[HSE06+D3(BJ)] SiSbSe3 [R-3]: theoretical energy gap = 0.85 eV
[LDA] Al2PSb [Pmc21], +1.2% uniaxial strain along [001]: strain energy per atom = 1.358 meV/atom, σ (uniaxial, tension positive) = 1.520 GPa
[LDA] MoSi2-type AlAu2: ΔE_f = -0.38 eV/atom; vs expt.: AlAu2 (γ): formation enthalpy = -104.7 kJ/mol
[GGA-PBEsol] hexagonal Ta4Pt3 [No. 191] (remark: without LO-TO splitting): highest phonon wavenumber at q = 0 (without LO–TO splitting) = 287 cm-1